When the (100) surface plane of orthorhombic perovskite yttrium indium oxide (film thickness 8.7 Å) is calculated with GGA-PBEsol, the ionization energy is 5.8 eV.
We ran r²SCAN on the (001) surface plane of MgS (magnesium sulfide) (P4_2/mnm, #136) (film thickness 10.2 Å) and found that its ionization energy is 6.3 eV.
When V_Ge[0] in a sheet of Ge2PtS2Te2 (35 atoms/cell) is calculated with r2SCAN+D3(BJ)-ATM (remark: doubtful), the ionization energy is 5.2 eV.
We ran r²SCAN on the (010) surface plane of SeTe (P2_12_12_1, #19) (film thickness 6.6 Å) and found that its ionization energy is 4.8 eV.
When a 2D form of S6Sn2Ti (P-31m, #162) (layer count 2) is calculated with DFT-LDA, the ionization energy is 6.7 eV.
We ran WC on V_Cu[0] in a sheet of CuSO4 (copper sulfate) (24 atoms/cell) and found that its ionization energy is 7.7 eV.
When the (001) surface of Sr2CrN3 (P-1) (6.0 Å film) is calculated with TASK, the ionization energy is 2.7 eV.
When S substituting for O (site 2 of 2) in a sheet of ScOI (1 in 8) is calculated with DFT-LDA (remark: doubtful), the ionization energy is 6.1 eV.
When the (100) surface plane of AuBr3K (C2/m, #12) (film thickness 10.8 Å) is calculated with GGA-PBEsol, the ionization energy is 5.4 eV.
When the (100) surface plane of Ag2CdS4Si (I-42m, #121) (film thickness 8.3 Å) is calculated with GGA-PBEsol, the ionization energy is 5.8 eV.
We ran HSE on the (110) surface of VGeO4 (I41md) (4.4 Å film) and found that its ionization energy is 7.3 eV.
When a (11-20) surface slab of MgCN2 (magnesium cyanamide) (~8 Å thick) is calculated with DFT-LDA, the ionization energy is 5.6 eV.